Simulation summary

r²SCAN predicts that Nd2CuSn6 (#65) has a rigidity modulus of 38 GPa and a Young's modulus (Y) of 95 GPa.
r²SCAN gives Ra2Y2O5 (#55) a rigidity modulus of 38 GPa and a Young's modulus (Y) of 99 GPa.
r²SCAN gives Sc5Co2Ir (#140) a rigidity modulus of 24 GPa and a Young's modulus (Y) of 66 GPa.
r²SCAN gives Fe4Co8Ga3Si (#221) a rigidity modulus of 112 GPa and a Young's modulus (Y) of 287 GPa.